First-principles data

Task: estimate the r2SCAN result for Zn on Sn's site next to a vacancy of O in rutile SnO2 in P42/mnm (in its lowest form at each charge) (remark: not checked against measurements).
Answer: relaxation volume of the defect with charge 0 0.4 Å^3, rate of change of formation energy with (001) in-plane biaxial tensile strain at charge 0 -10 meV/% and strain derivative of the defect formation energy under uniaxial tension along [100], charge state 0 -2 meV/%

Task: estimate the DD-r²SCAN result for the Cd_Ga–v_Ga complex in Ga1 N1 (total magnetization (μB): 2 for q = +2, 1 for q = +1) (remark: the same atoms are lower as another defect; such values missed their lab check).
Answer: full width at half maximum of the emission band at 0 K for electron capture at charge +2 0.39 eV

Task: estimate the optB86b-vdW on r²SCAN geometries result for the point defect Au_W in C1 W2 in P-31m, No. 162 (chemical potentials bounded by the elemental phases or spontaneous vacancy formation, competing compounds not considered) (remark: not checked against measurements).
Answer: solution energy of Au under W-rich conditions, relative to bulk Au 2.62 eV and solution energy of Au under C-rich conditions, relative to bulk Au 2.55 eV

Q: What does r2SCAN give for an O atom (bonded to 2 Ga and 1 Zn; to 2 Ga without the defect; 3.68 Å from the defect) at interstitial H (charge +1; as a hydroxyl; nearest metals Ga at 2.5 Å, In at 2.7 Å, Zn at 2.7 Å, Zn at 2.7 Å and Zn at 2.9 Å) in In-Ga-Zn oxide (amorphous, 1:1:2 metal atomic ratio) (remark: such values missed their lab check; a learned potential made the glass)?
A: The C_Q(¹⁷O) is 5.63 MHz and the electric field gradient asymmetry parameter is 0.57.

Q: What does LAK on r²SCAN geometries give for the O atom (of those within 4 Å) whose 1s level changes most at an O vacancy holding one H (charge -1; with two electrons trapped on metals) in amorphous InGaZnO4 (cooled at 3 K/ps) (remark: such values missed their lab check; a learned potential made the glass; some sites may ionize in a larger cell; some sites include a lasting rearrangement of the glass; most sites are probably less stable than at charge +1)?
A: The site-averaged magnitude of C_Q for ¹⁷O (29 sites) is 3.74 MHz, the ¹⁷O NMR quadrupolar coupling magnitude abs(C_Q), lowest of 29 sites is 1.58 MHz, the largest absolute ¹⁷O quadrupole coupling constant C_Q among 29 sites is 5.86 MHz, the standard deviation (1σ) of the magnitude of the ¹⁷O quadrupolar coupling constant C_Q over 29 sites is 1.23 MHz, the mean absolute nuclear quadrupole coupling constant C_Q of oxygen-17 across the 3 sites bonded to 2 gallium and 1 zinc neighbours is 3.81 MHz and the mean absolute nuclear quadrupole coupling constant C_Q of oxygen-17 across the 3 sites bonded to 1 gallium and 2 zinc neighbours is 4.93 MHz.

Q: What does PBEsol ΔSCF on r²SCAN+rVV10 geometries give for a C atom (bonded to 3 H and C; one of 4 alike) of intact adsorbed Si(OEt)4 on dehydrated amorphous SiO2 with strained, exposed Si sites and 1.4 free OH/nm² (adsorbed at a surface density of 0.69 × 10¹⁴ per cm²) (remark: its lab check passed, but had no case like this; one small patch, and a learned potential made the glass; the surface is metastable, as it has a lower form; at best metastable, as a reacted form is lower)?
A: The BE(C 1s) relative to E_vac of the surface prior to adsorption (single-line experimental calibration) is 290.95 eV.

Task: estimate the LAK on r²SCAN geometries result for an O atom (bonded to 4 In; 3.97 Å from the defect) at interstitial H (charge +1; as a hydroxyl; nearest metals In at 2.6 Å, In at 2.6 Å, In at 2.6 Å, In at 2.8 Å and In at 3.4 Å) in amorphous oxide of In and Zn in the atomic ratio 5:1 (remark: such values missed their lab check; a learned potential made the glass).
Answer: C_Q(¹⁷O) 1.37 MHz

Q: What does PBEsol ΔSCF on r²SCAN+rVV10 geometries give for a surface N atom (bonded to 2 H and Al, and to Si of the adsorbate; 0.1 Å above the adsorbate-free surface's top heavy atom) beside the adsorbed product of the step N-H* + SiCl4 → N-SiCl3* + HCl on AlN (10-10) face with all top aluminum sites singly occupied by NH2 and all top nitrogen sites singly occupied by hydrogen (adsorbed at a surface density of 1.08 × 10¹⁴ per cm²) (remark: its lab check passed, but had no case like this; the product may have lower forms)?
A: The BE(N 1s) relative to E_vac of the surface prior to adsorption (single-line experimental calibration) is 402.90 eV and the N 1s CLS relative to the substrate component is 1.96 eV.

Task: estimate the HSE06 on r²SCAN geometries result for GaSb:C (F-43m, [C] = 1.1×10²¹ cm⁻³, 6.25% of the Ga sublattice) (periodically repeated neutral impurity, at the pure host's r2SCAN+rVV10 lattice constants, SOC not included) (remark: not checked against measurements).
Answer: calculated host bandgap before doping 0.838 eV

Task: estimate the r²SCAN+rVV10//rev-vdW-DF2 result for the reaction AlI3* → AlI2* + I* on Al/Ir-terminated IrAl(110) precovered with 7.8 Cl per nm² (1.02 nm² cell) (remark: the same calculation in rev-vdW-DF2 missed its lab check on clean surfaces' barriers; the layer rearranges into a higher form than its reference, and a lower one may exist; the barrier may be too high, as the path starts above the reactants' lowest state; the saddle is mainly another motion than the bond's breaking).
Answer: forward barrier Ea,fwd, referenced to the adsorbed reactant 0.42 eV

Task: estimate the r2SCAN result for an O atom (bonded to 2 In, 1 Ga and 1 Zn; to 2 In and 1 Ga without the defect; 3.26 Å from the defect) at interstitial H (charge -1; as a hydroxyl; nearest metals In at 2.5 Å, Zn at 2.6 Å, In at 2.7 Å, In at 2.7 Å and Zn at 2.8 Å) in amorphous In-Ga-Zn oxide (In:Ga:Zn = 1:2:1) (remark: such values missed their lab check; a learned potential made the glass; it may ionize in a larger cell; metals trap two of the electrons, and in HSE06 such forms are almost never as stable as charge +1; includes a lasting rearrangement of the glass).
Answer: C_Q(¹⁷O) -1.88 MHz and electric field gradient asymmetry parameter 0.79

Task: estimate the ωB97X-D3(BJ) result for gas-phase ligand exchange between AlF3 and SiCl(CH3)3 to form AlClF2 and SiF(CH3)3.
Answer: distance between the newly bonded Al and Cl atoms in the first product 2.06 angstrom, Mayer bond order of the new Al-Cl bond in the first product 1.27, net atomic charge of Al in the first product by Hirshfeld partitioning 0.75 e, r(Si–F) for the bond formed in the second product 1.62 angstrom, MBO of the newly formed Si–F bond in product 2 1.07 and Hirshfeld atomic charge of Si in the second reaction product 0.45 e

Task: estimate the r²SCAN on r²SCAN+rVV10 geometries result for an O atom (in CO; bonded to C) of the adsorbed product of the step CoCp(CO)2 → Co(C5H5)(CO)* + CO* on bare TiN(100) (coverage 0.86 per nm²) (remark: the product may have lower forms).
Answer: atoms-in-molecules (AIM) charge on O in the ground state -1.15 e, Bader charge of O with the core hole (hole charge included) -0.75 e and number of electrons gained by the adsorbate on core-hole formation from Bader analysis, which overestimates the charge transfer 1.03

Task: estimate the r²SCAN+rVV10 result for the band of the Ru-F stretch of F bonded to Ru and W (mixed with the skeletal bend at W bonded to five F and three Ru; one mode per cell) at the reacting site before the step WF5* → WF4* + F* (earlier: WF6 dissociates at its bond to F) on bare Ru(0001) surface (simulation cell of 1.0 nm²) (remark: such values missed their lab check in r2SCAN+rVV10).
Answer: vibrational frequency in the harmonic approximation 321 1/cm

Q: What does r²SCAN+rVV10 give for single Cs atom on freestanding pristine monolayer 1T-PtS2 (remark: not checked against measurements)?
A: The activation energy for penetration of the sheet from the site where it lands is 8.48 eV.

Task: estimate the HSE06 result for the point defect O_S in stibnite (Sb2S3) (Wyckoff position 4c, coordinated by 3 Sb at an average distance of 2.63 Å) (remark: this charge state isn't settled).
Answer: nearest-neighbour O–S distance, charge state +2 1.67 angstrom, displacement of O from the lattice site in charge state +2 1.39 angstrom, nearest-neighbour O–Sb distance, charge state 0 2.01 angstrom, displacement of O from the lattice site in charge state 0 0.61 angstrom, nearest-neighbour O–Sb distance, charge state -2 1.98 angstrom and displacement of O from the lattice site in charge state -2 0.45 angstrom

Q: What does optB88-vdW//rev-vdW-DF2 give for dissociation of adsorbed CO2 into CO* and O* on Al-terminated Ni2Al3(10-11) (remark: the same calculation in rev-vdW-DF2 missed its lab check)?
A: The forward barrier Ea,fwd, referenced to the adsorbed reactant is 0.67 eV and the energy of the activated complex relative to the reactant in the gas phase is -1.33 eV.

Task: estimate the TASK result for interstitial C close to the interfaces between SiO2 and both polar basal faces of 4H-SiC (model 3) (5.0 Å into amorphous SiO2 from interface 2 (C face, (000-1), of 4H-SiC), bonded to 1 O + 1 Si at charge +2 and to 1 O + 2 Si at charge -2) (remark: one site in one model; one charge is only metastable; includes a wider rearrangement of the stack; the defect moves or rebonds away from this site; the same calculation in HSE06 missed its lab check).
Answer: Fermi level above the 4H-SiC VBM at which charge states -1 and -2 have equal formation energy 4.43 eV

Q: What does rev-vdW-DF2 give for SiCl2OCH(CH3)2* dissociating to CH3CH(CH3)O* + SiCl2* on Si/Ti-terminated C54 TiSi2(131) in the a < b < c axis convention (remark: this method missed its lab check; the saddle has no imaginary mode on a rigid slab; the barrier may be too low, as DFT didn't follow the whole path)?
A: The forward barrier Ea,fwd, referenced to the adsorbed reactant is 0.54 eV.

Q: What does binary-encounter-Bethe (BEB) theory on Hartree-Fock orbitals with an ωB97M-V threshold give for gaseous ScI2 (name: scandium diiodide) (remark: not checked against measurements; its ionization threshold is unsure)?
A: The total electron-impact ionization cross section at 50 eV is 14.8 Å², the total electron-impact ionization cross section at 70 eV is 14.5 Å², the total electron-impact ionization cross section at 100 eV is 13.2 Å², the total electron-impact ionization cross section at 200 eV is 9.65 Å², the total electron-impact ionization cross section at 500 eV is 5.35 Å² and the total electron-impact ionization cross section at 1000 eV is 3.17 Å².

Q: What does r2SCAN give for an O atom (bonded to 2 In and 1 Ga; 3.09 Å from the defect) at an O vacancy holding two H (charge +2; as one H on metal and a hydroxyl; the missing O was bonded to 3 Ga; nearest metals Ga at 1.9 Å, Ga at 1.9 Å, Ga at 3.1 Å, Ga at 3.8 Å and Ga at 3.9 Å) in amorphous oxide of In and Ga in the atomic ratio 1:5 (remark: not checked against measurements; a learned potential made the glass; without the cell's charged background, about 0.2 eV higher per unit of positive charge; with the core hole its sign may differ)?
A: The O 1s XPS binding energy shift (initial-state approximation) referenced to the mean of all O sites in the defect-free film is 0.22 eV and the defect-induced initial-state shift in the O 1s binding energy of the same atom is 0.12 eV.

Q: What does r2SCAN give for the point defect Hg_Al in alpha-Al2O3 (total magnetization (μB): 2 for q = +1, 1 for q = 0) (remark: such energies were too low in their lab check)?
A: The vertical emission energy for recombination of a conduction band electron with the defect in charge state +1 is 5.19 eV, the E_abs for electron photoemission to the conduction band from q = 0 (vertical) is 6.96 eV, the vertical PL energy, valence band hole captured by the defect at q = 0 is 0.19 eV and the Franck-Condon photoionization energy for hole release from charge +1 is 1.96 eV.

Q: What does r²SCAN-D4/SMD//B3LYP-D4 give for the aqueous cleavage of the Ge-O bond of Ge(OH)3-OSiH3 (a cluster model of SiGe's oxide) by acid hydrolysis with H3O⁺ (6 further explicit waters, etchant at 1 mol/L, an alternative to the lowest path found, associative path) (remark: this method missed its lab check; probably too high, as the hydronium must stay beside the bond)?
A: The free energy of activation ΔG_act (25 °C, max. rise from reactants or any prior minimum) is 40.5 kJ/mol.

Q: What does r²SCAN on HSE06 geometries give for the F_O–N_O complex in m-ZrO2 (charge -1, spin 1/2, on the O site with 4 Zr at a mean 2.21 Å and the O site with 3 Zr at a mean 2.09 Å, about C1 symmetry, nucleus: Zr with 7 O at 2.08 to 2.26 Å, 3.24 Å from the atom with the most spin)?
A: The atomic spin population (Voronoi partitioning) is 0.168 electrons.

Q: What does r²SCAN+rVV10//rev-vdW-DF2 give for SiH3SiHSiH3 adsorbed on the Co/Si-terminated (100) surface of CoSi precovered with 1.3 iPr-amd per nm² (1.56 nm² cell, iPr-amd: N,N'-diisopropylacetamidinate) (remark: the same calculation in rev-vdW-DF2 missed its lab check on clean surfaces; the slab's lower magnetic state isn't used)?
A: The ΔE_form (ref. SiH4(g) and H2(g)) is -3.03 eV.

Task: estimate the RPBE//rev-vdW-DF2 result for SiH3SiH2* → SiH3* + SiH2* on Si/Ti-terminated Ti5Si3(0001) (remark: the program warned about an electronic state; an earlier saddle may be higher).
Answer: forward barrier Ea,fwd, referenced to the adsorbed reactant 0.66 eV

Task: estimate the rev-vdW-DF2 result for the elementary step AlBr2I* → AlBr2* + I* on D0₂₃-type ZrAl3(110) with Al termination (remark: this method puts whole depositions too far uphill).
Answer: energy change of the surface reaction, each species adsorbed on its own -0.15 eV

Q: What does PBEsol ΔSCF on HSE06 geometries give for an N atom (bonded to 1 H at 1.01 Å and 2 Si at 1.72 to 1.74 Å; bonded to the added H; 4.5 Å into the amorphous Si3N4 from the interface) at interstitial H (charge +1; 4.2 Å into the amorphous Si3N4 from the interface) in a stack of Si3N4/Si(001) (remark: atoms' shifts narrowly missed their lab check; one small model of the interface)?
A: The ΔBE (N 1s, same atom, with defect minus without) is 0.53 eV, the initial-state contribution to the N 1s core-level shift relative to the same atom without the defect is 0.21 eV and the core-hole screening contribution to the N 1s shift with respect to the same atom in the absence of the defect is 0.32 eV.

Q: What does RPBE//rev-vdW-DF2 give for Rh(C2H4)2(acac) adsorbed on Rh(111) precovered with 6.4 CH3 per nm² (1.57 nm² cell, acac: acetylacetonate) (remark: a rough estimate, and no saddle; the path's top lies elsewhere)?
A: The penetration energy of the molecule through the preadsorbed layer vs. gas phase is 3.14 eV.

Task: estimate the r²SCAN ΔSCF result for an O atom (neighbours Ga at 1.80 Å (which has 4 O), In at 2.05 Å (5 O), In at 2.21 Å (6 O)) in amorphous oxide of In and Ga in the atomic ratio 1:1 (quenched sample no. 8, free of defects) (remark: not checked against measurements; a learned potential made the glass).
Answer: O 1s chemical shift in binding energy, referenced to the average of all O sites in the defect-free film -0.01 eV

Task: estimate the rev-vdW-DF2//r²SCAN+rVV10 result for the etch step *TiF + *O + HF(g) + HF(g) → *TiF-F + *O-H + HF(g), where F is shared with Ti (HF splitting its H-F bond over TiF and O, with a second HF as the proton's relay) on fluorinated anatase TiO2(101), with 5.2 terminal F and 5.2 bridging F per nm² (at a site with one Ti that starts bonded to O at 1.86, O at 1.93, O at 1.93, O at 1.96, O at 2.00 and F at 1.98 Å, 1.16 nm² cell) (remark: not checked against measurements).
Answer: pre-reaction coadsorption energy of the two molecules (negative values indicate binding) -0.58 eV, ΣE(isolated products) − ΣE(isolated reactants) 0.60 eV, energy of reaction from infinitely separated reactants to surface-bound products prior to desorption 0.27 eV and desorption energy of the gas-phase product 0.32 eV

Task: estimate the rev-vdW-DF2//r²SCAN+rVV10 result for the reaction Si(SiH3)4(g) + H* → Si(SiH3)3* + SiH4(g) (exchange with a surface group; the two bonds swap partners) at a surface Si atom on Si(111)-H surface (surface supercell of 1.15 nm²) (remark: not checked against measurements).
Answer: activation barrier relative to the adsorbed state 2.58 eV, energy of the transition state above the separated reactants 2.21 eV, Eb,rev referenced to the adsorbed products 2.77 eV and energetic span of the reaction path, desorption included (largest rise from any state to a later one) 2.58 eV